Calculated properties

Cs2HgF4 in I4/mmm, (001) surface, 14.2 Å film / GGA-PBEsol / ionization energy 5.01 eV